Q: What does DFT-HSE06 give for a vacant oxygen site in theta-Al2O3 in C2/m, #12 (charge +1, spin 1/2, on the O site with 3 Al at a mean 1.83 Å, about Cs symmetry, nucleus: O with 3 Al at 1.74 to 1.89 Å, 1.74 Å from the atom with the most spin, mean of 2 alike) (remark: this charge is never the stable one)?
A: The ¹⁷O HFC principal value Aii (lowest in magnitude) is -22.2 MHz, the ¹⁷O A-tensor eigenvalue of intermediate magnitude is -22.7 MHz, the principal component of A(¹⁷O) with the largest absolute value is -40.6 MHz and the core-polarization contribution to the ¹⁷O isotropic hyperfine coupling constant is 4.31 MHz.

Q: What does DFT-HSE06 give for F on O's site next to P on Si's site in alpha-quartz SiO2 in P3221 (charge -1, spin 1/2, about C1 symmetry, nucleus: O with 1 Si at 1.61 Å and 1 P at 1.62 Å, 1.62 Å from the atom with the most spin) (remark: this charge is never the stable one)?
A: The ¹⁷O A_iso is -4.73 MHz, the b(¹⁷O) in A∥ = a + 2b is -3.69 MHz, the ¹⁷O quadrupole coupling constant is -7.35 MHz, the EFG asymmetry parameter η is 0.37, the N↑ − N↓ in the atom's Voronoi cell is 0.026 electrons and the spin-up minus spin-down s occupation in the atom's PAW sphere is 0.001 electrons.

Task: estimate the RPBE//r²SCAN+rVV10 result for the etch step (*Si)2Si(OH)2 + HF(g) → (*Si)SiF(OH)2 + *SiH (HF breaking the Si-Si back bond; once the site has reacted with 1 H2O) on silicon (100)-(2×1) with a single hydrogen on each dimer atom (lateral cell area of 1.18 nm²) (remark: r2SCAN+rVV10 missed its lab check on barriers).
Answer: intrinsic activation energy (relative to the adsorbed reactant) 1.48 eV, transition-state energy vs. reactants at infinite separation 1.41 eV and barrier height for the reverse reaction 2.18 eV

Q: What does PBEsol on r²SCAN+rVV10 geometries give for polar Hf0.5Zr0.5O2 with Pca2_1 symmetry in bulk form (ordered alloy, at +2% biaxial strain in its (001) plane) (remark: not checked against measurements)?
A: The optical permittivity normal to (001) is 5.21.